Computed values

At the RPBE level, one W adatom on strained Ti(0001) (ε_xx = ε_yy = +1.5%) (remark: not checked against measurements; functionals disagree on its spin) shows an E_d (hopping, easiest direction) of 0.156 eV and an E_exch, barrier for swapping with a top-layer atom of 0.781 eV.
At the r²SCAN+rVV10 on r²SCAN geometries level, one impact of a neutral 35 eV Ar atom on GaN(0001) at an Cl coverage of 3/4 relative to the outermost Ga atoms (incident along the normal, aimed at a point 0.1 Å from the highest atom, which is Cl, on a line that passes 0.13 Å from Cl 2.1 Å above the top and 0.40 Å from Ga at the top, slab at 0 K, at the moment of the greatest force on the projectile) (remark: not checked against measurements; one trajectory, not a mean) shows an E_pot relative to the resting slab plus the isolated projectile of 18.50 eV.
At the r²SCAN+rVV10 level, Ge(111) terminated with 1 ML H (one per top Ge atom) and loaded with 3.2 HCl/nm² (1.25 nm² cell) (remark: a rebuilt layer, which a real surface needn't reach; from a provisional projection) shows a mean ICOHP of the intact back bonds to Ge before the modification (lifted surface Ge bonded to 1 Cl and 1 H of the added atoms) of -5.29 eV and a mean ICOHP of the intact back bonds to Ge after the modification (lifted surface Ge bonded to 1 Cl and 1 H of the added atoms) of -5.35 eV.
At the r²SCAN+rVV10 level, an α-In₂Se₃-type single layer of AlInSSe₂ whose five atomic planes run Se, Al, S, In, Se from the bottom up (the polar form is the one with its fourfold metal below, uniform polarization reversal at fixed lattice, starting with the fourfold metal below and sixfold above, s is the path length over all atoms) (remark: not checked against measurements) shows an electrostatic potential difference Δφ at reaction coordinate s = 2.34 Å, vacuum above minus below of -0.08 V, an electrostatic potential difference Δφ at reaction coordinate s = 2.63 Å, vacuum above minus below of 0.45 V, an electrostatic potential difference Δφ at reaction coordinate s = 3.03 Å, vacuum above minus below of 1.14 V, an electrostatic potential difference Δφ at reaction coordinate s = 3.44 Å, vacuum above minus below of 1.45 V, an electrostatic potential difference Δφ at reaction coordinate s = 3.82 Å, vacuum above minus below of 1.60 V and an electrostatic potential difference Δφ at reaction coordinate s = 4.16 Å, vacuum above minus below of 1.71 V.
According to rev-vdW-DF2, a supported In_6 cluster on NH₂- and NH-covered β-Si₃N₄(101̄0) (4.5 and 4.5 per nm², respectively) (lowest form found, unreacted with the surface) (remark: the same calculation in r2SCAN+rVV10 missed its lab check) has an energy released per atom when isolated adatoms aggregate into the cluster (positive if exothermic) of 0.95 eV, an E_detach (one atom to an isolated adatom) of 1.51 eV, an E_b = (E_slab + n E_atom − E_cluster/slab)/n of 1.73 eV, a reaction energy for dissociation into adsorbed fragments of 4 and 2 atoms of 1.52 eV and a reaction energy for dissociation into adsorbed fragments of 3 and 3 atoms of 1.94 eV.
According to HSE06 on r²SCAN geometries, a Zn atom (with a share of the trapped electrons; neighbours O at 2.00, 2.01 and 2.03 Å; nearest metal Zn at 2.61 Å; 1.9 Å from the defect) at an O vacancy (charge 0; the missing O was bonded to 4 Zn; nearest metals Zn at 1.6 Å, Zn at 1.9 Å, Zn at 1.9 Å, Zn at 3.0 Å and In at 3.6 Å) in amorphous phase of In-Ga-Zn-O with 1:1:4 cation stoichiometry (remark: such values missed their lab check; a learned potential made the glass) has a ⁶⁷Zn NMR quadrupolar coupling parameter C_Q of 17.2 MHz and an electric-field-gradient (EFG) asymmetry η of 0.38.
At the HISS level, Ga_i near the a-Al₂O₃/a-InGaZn₄O₇ interface (4.7 Å into the amorphous Al2O3 from interface 1, bonded to 5 O at charge +3, bonded to 1 Al + 2 O at charge +1, Fermi level at the VBM of amorphous InGaZn4O7, against α-Ga) (remark: one site in one model; a hybrid's energy for a metal is a doubtful reference; not checked against measurements) shows an E_form(q = +1) of -2.06 eV.
According to DFT-r2SCAN, cubic tantalum carbide (Fm3̄m, No. 225) (in shear on (001) along [110], other stresses relaxed) (remark: past the first instability in r2SCAN) has a relative volume change at 21% shear strain of 0.7 %, a relative volume change at 24.5% shear strain of 1.2 %, a relative volume change at 25.7% shear strain of 1.4 %, a relative volume change at 28% shear strain of 1.9 % and a relative volume change at 31.5% shear strain of 3.0 %.
According to harmonic transition-state theory on rev-vdW-DF2, CH₃OH* → CH₃O* + H* on Mo(110) already carrying 4.5 × 10¹⁴ N(CH₃)₂/cm² (1.12 nm² cell) (remark: this method missed its lab check on clean surfaces' barriers; the layer rearranges into a higher form than its reference, and a lower one may exist; any barrier to entering the layer is left out) has a log10 of the reactive sticking probability at 300 °C, assuming no blocking by the layer of -2.4.
According to DFT-r2SCAN, Y on Hf's site near the interface of amorphous HfO2 on amorphous SiO2 (0.1 Å into the amorphous HfO2 from interface 2, at a site bonded to 7 O) (remark: one site in one model; shallow levels aren't counted) has a charge state stable throughout the band gap of amorphous HfO₂ of -1 e.
According to DFT-PBEsol, the band of the C-C stretch of CH2 bonded to C and Si (mixed with the C-C stretch of CH3 bonded to C; rock of CH3 bonded to C; one mode per cell) at the reacting site before the step O-H* + O-Si(nPr)Cl2* → (O)2Si(nPr)Cl* + HCl (earlier: Si(nPr)Cl3 binds at O-H and loses Cl as HCl) on amorphous SiO2 with 4.1 OH per nm² (1.5 nm² cell) (remark: one small patch, and a learned potential made the glass) has an average length of the stretching bonds of 1.531 angstrom.
According to r²SCAN ΔSCF, the complex formed by Mg replacing Ga and N replacing O (Mg(Ga)–N(O)) in β-gallium oxide (C2/m, No. 12) (charge 0, on the O site with 3 Ga at 1.84 to 1.94 Å and the Ga site with 6 O at 1.94 to 2.07 Å, atom: Mg with 5 O at 2.00 to 2.13 Å and 1 N at 2.12 Å, part of the defect) (remark: such values missed their lab check, which had only other elements; the frozen core may make Mg's shifts 10 to 20% too large) has a Mg 2p core-level binding energy shift relative to substitutional Mg on the Ga site in charge state -1 of 0.24 eV, a Mg 2p initial-state CLS vs. Mg_Ga (q = -1) of 0.30 eV and a final-state contribution to the Mg 2p core-level shift relative to Mg on the Ga site in charge state -1 of -0.06 eV.
According to DD-PBE0 on HSE06 geometries, Pd on Ti's site in tetragonal SrTiO3 (I4/mcm) (charge -2, spin 1, about Ci symmetry, nucleus: Ti with 6 O at 1.80 to 2.02 Å, 3.9 Å from the atom with the most spin, mean of 4 alike) (remark: hardly checked against measurements for such a metal; some of the distortion may be the host's own; the orbital term is left out, and may be large) has an axial component of the ⁴⁷Ti hyperfine tensor, (A∥ − a_iso)/2 of -0.67 MHz.
At the r²SCAN+rVV10 level, the layered hexagonal polymorph of AlN (kept unbuckled) with magnesium on 6.25% of the metal sites and 2.08% of the nitrogen sites vacant for charge balance (stress-free, one quasi-random Al45Mg3N47 cell) (remark: not checked against measurements) shows a unit-cell edge length a of 3.316 angstrom and a c-axis lattice parameter of 4.132 angstrom.
According to RPBE on rescaled r²SCAN geometries, a free-standing (112) slab, 1.22 nm thick, of tetragonal diplatinum silicide (I4/mmm, No. 139) (6 atomic layers, 300 K, current along [1-10]) (remark: not checked against measurements) has a ballistic conductance per unit width for a Fermi level shift of -0.2 eV of 7.18 G₀/nm, a ballistic conductance per unit width for a Fermi level shift of -0.1 eV of 6.99 G₀/nm, a ballistic conductance per unit width for a Fermi level shift of +0.1 eV of 6.16 G₀/nm and a ballistic conductance per unit width for a Fermi level shift of +0.2 eV of 6.55 G₀/nm.
At the r²SCAN ΔSCF on HSE06 geometries level, an O atom (bonded to 1 B at 1.35 Å and 1 Si at 1.60 Å with an angle of 151°; bonded to the added B; 4.2 Å into the amorphous SiO2 from the interface) at a Si dangling bond (backed by three O) with B in place of the Si (charge 0; 4.1 Å into the amorphous SiO2 from the interface) in a stack of SiO₂ on (110)-oriented Si (remark: atoms' shifts narrowly missed their lab check; one small model of the interface) shows a ΔBE (O 1s, same atom, with defect minus without) of 0.24 eV.
At the r²SCAN on HSE06 geometries level, Ba on Hf's site next to interstitial Cu in monoclinic HfO2 (P21/c) (charge 0, spin 1/2, about C1 symmetry, nucleus: O with 1 Cu at 1.93 Å and 3 Hf at 2.13 to 2.21 Å, 1.93 Å from the atom with the most spin) shows a ¹⁷O NQCC of -3.33 MHz and a spin-up minus spin-down electron count in the atom's Voronoi cell of 0.110 electrons.
At the DFT-r2SCAN level, InSb (F-43m) with N on 3.12% of the Sb sites (4.5×10²⁰ cm⁻³) (periodic array of neutral dopants, at the undoped r2SCAN+rVV10 lattice, no spin-orbit coupling) (remark: not checked against measurements; the doped cell's gap is inverted; the doped cell is a semimetal) shows a valence-band shift ΔE_v relative to the undoped crystal, aligned at the host cores of -0.038 eV, a remaining spectral weight at the top of the valence band of 92 %, a N character at the top of the valence band of 1.1 %, an E_C(doped) − E_C(undoped) with the host cores aligned of -0.550 eV, an unfolded weight at the conduction band edge E_c of 62 % and a N contribution to the conduction band minimum of 3.3 %.
At the DFT-PBEsol level, polar orthorhombic (Pca21) HfO2 with Sc on 6.25% of the cation sites and compensating vacancies on 1.56% of the O sites ((111) film at +3% biaxial strain, one quasi-random Hf30Sc2O63 cell, uniform polarization reversal with oxygen crossing the cation planes, through Pbcm) (remark: the same calculation in r2SCAN+rVV10 missed its lab check; real films switch at far lower fields) shows an intrinsic coercive field from max. dE/dP along the path, forward switching of 19.4 MV/cm and an intrinsic coercive field from max. dE/dP along the path, backward switching of 19.4 MV/cm.
According to PBE0-D3(BJ)/SMD//B3LYP-D4 with 12 explicit outer waters, the reaction [Au(NH₂OH)(H₂O)]⁺(aq) ⇌ [Au(NH₂OH)(OH)](aq) + H⁺(aq) (ligand, in any protonation state: hydroxylamine) (remark: the same calculation in ωB97M-V/SMD missed its lab check; the method's mean absolute error on like measurements is 2.2 log units) has a −log₁₀ K_a (T = 25 °C) of 5.0.
According to harmonic transition-state theory on optB88-vdW//rev-vdW-DF2, the dissociation of adsorbed HCHO into adsorbed CH₂ and O on Ir(100) (remark: the same calculation in rev-vdW-DF2 missed its lab check on barriers) has a log10(k_f/s⁻¹) at 200 °C of 5.8, a log10(k_f/s⁻¹) at 300 °C of 7.2, a log10(k_f/s⁻¹) at 400 °C of 8.2, a log10 of the reverse rate coefficient in s⁻¹ per surface site at 300 °C, for unit coverages of the reacting species of 4.4 and a log10 of the reactive sticking probability at 300 °C of 0.0.
At the r²SCAN+rVV10 level, the band of the in-plane vibration of H bonded to three Ru (mixed with the up-and-down vibration of H bonded to three Ru; the higher in wavenumber of 2 such; one mode per cell) at the reacting site after the step C5H5* → C5H4* + H* (earlier: Cp is adsorbed alone) on clean (0001) surface of ruthenium (1.0 nm² cell) (remark: not checked against measurements; the product may have lower forms) shows an IR intensity per cell with the field normal to the surface of 0.6 km/mol.
According to r²SCAN+rVV10, an N atom (in C4H13N2Si; bonded to 2 C and Si, and to Al of the surface) of the adsorbed product of the step O-H* + SiH(NMe2)3 → O-SiH(NMe2)2* + HNMe2 on α-Al₂O₃(0001) chlorinated to 5.1 terminal Cl and 5.1 bridging OH per nm² (coverage 0.73 per nm²) (remark: the product may have lower forms) has an internuclear distance of the nitrogen-carbon bond of 1.50 angstrom, an internuclear distance of the nitrogen-silicon bond of 1.85 angstrom, a N–Al(surf) bond length of 1.90 angstrom and a height along the surface normal, measured from the adsorbate-free slab's topmost heavy atom of -0.4 angstrom.
According to rev-vdW-DF2 on r²SCAN+rVV10 geometries, the reaction B-N + HCl → B-Cl + H-N of one molecule with one B-N bond in amorphous sp² network of BN (at one 1.44 Å bond picked for a low transition state, with the attacked B bonded to 3 N, and the leaving N to 3 B at angles of 106° and 112° to the bond) (remark: barely checked against measurements; the glass is a bond-switching model; probably about 0.2 eV too low, to judge by coupled cluster on molecules; the highest of 2 saddles; next to no barrier is left with zero-point energy) has an activation energy relative to the molecule's lowest-energy state next to the bond of 0.03 eV.